{"compound": "amorphous In-Zn-O with In:Zn = 2:1", "system": "Zn atom (bonded to 4 O at 1.93 to 2.09 Å), no defects, quench #5", "method": "LAK on r2SCAN geometries", "remark": "such values missed their lab check; a learned potential made the glass", "C_Q (e²qQ/h) of ⁶⁷Zn [MHz]": 29.5}
{"compound": "amorphous In-Zn-O with In:Zn = 1:2", "system": "Zn atom (bonded to 4 O; 3.92 Å from the defect) at an O vacancy (charge +2; the missing O was bonded to 4 Zn; nearest metals Zn at 2.0 Å, Zn at 2.1 Å, Zn at 2.3 Å, Zn at 2.5 Å and Zn at 3.5 Å)", "method": "HSE06 on r2SCAN geometries", "remark": "such values missed their lab check; a learned potential made the glass; includes a lasting rearrangement of the glass", "C_Q (e²qQ/h) of ⁶⁷Zn [MHz]": 19.5}
{"compound": "amorphous In-Zn-O with In:Zn = 5:1", "system": "Zn atom (bonded to 4 O; 2.72 Å from the defect) at an O vacancy (charge +2; the missing O was bonded to 2 In and 2 Zn; nearest metals Zn at 2.3 Å, In at 2.4 Å, In at 2.4 Å, Zn at 2.7 Å and In at 3.8 Å)", "method": "r2SCAN", "remark": "such values missed their lab check; a learned potential made the glass; the sign means little, as η is near 1", "C_Q (e²qQ/h) of ⁶⁷Zn [MHz]": 31.1, "quadrupolar asymmetry": 0.97}
{"compound": "amorphous Ga-Zn-O with Ga:Zn = 1:1", "system": "Zn atom (bonded to 4 O; 3.85 Å from the defect) at an O vacancy (charge +2; the missing O was bonded to 2 Ga and 1 Zn; nearest metals Zn at 1.5 Å, Ga at 2.1 Å, Ga at 2.9 Å, Zn at 3.1 Å and Ga at 3.3 Å)", "method": "r2SCAN", "remark": "such values missed their lab check; a learned potential made the glass; includes a lasting rearrangement of the glass", "C_Q (e²qQ/h) of ⁶⁷Zn [MHz]": -28.3, "quadrupolar asymmetry": 0.46}
{"compound": "amorphous Ga-Zn-O with Ga:Zn = 1:5", "system": "Zn atom (bonded to 4 O; 3.95 Å from the defect) at interstitial H (charge +1; as a hydroxyl; nearest metals Zn at 2.4 Å, Zn at 2.4 Å, Zn at 2.5 Å, Zn at 2.6 Å and Zn at 2.8 Å)", "method": "r2SCAN", "remark": "such values missed their lab check; a learned potential made the glass; includes a lasting rearrangement of the glass", "C_Q (e²qQ/h) of ⁶⁷Zn [MHz]": 35.3, "quadrupolar asymmetry": 0.60}
{"compound": "amorphous Ga-Zn-O with Ga:Zn = 5:1", "system": "Zn atom (bonded to 5 O; 3.16 Å from the defect) at an O vacancy (charge 0; the missing O was bonded to 3 Ga; nearest metals Ga at 1.5 Å, Ga at 1.8 Å, Ga at 2.4 Å, Zn at 3.2 Å and Ga at 3.5 Å)", "method": "HSE06 on r2SCAN geometries", "remark": "such values missed their lab check; a learned potential made the glass", "C_Q (e²qQ/h) of ⁶⁷Zn [MHz]": -25.5}
{"compound": "amorphous In-Zn oxide (In:Zn = 1:3)", "system": "Zn atom (bonded to 4 O; 1.80 Å from the defect) at an O vacancy (charge +2; the missing O was bonded to 4 Zn; nearest metals Zn at 1.8 Å, Zn at 1.9 Å, Zn at 2.0 Å, Zn at 2.1 Å and Zn at 3.0 Å)", "method": "r2SCAN", "remark": "such values missed their lab check; a learned potential made the glass; the sign means little, as η is near 1", "C_Q (e²qQ/h) of ⁶⁷Zn [MHz]": 7.2, "quadrupolar asymmetry": 0.90}
{"compound": "amorphous In-Ga-Zn oxide (In:Ga:Zn = 1:3:6)", "system": "Zn atom (bonded to 4 O; 2.57 Å from the defect) at interstitial H (charge +1; as a hydroxyl; nearest metals Ga at 2.4 Å, Zn at 2.6 Å, Zn at 2.6 Å, Ga at 2.8 Å and Zn at 3.1 Å)", "method": "r2SCAN", "remark": "such values missed their lab check; a learned potential made the glass", "C_Q (e²qQ/h) of ⁶⁷Zn [MHz]": 21.9, "quadrupolar asymmetry": 0.53}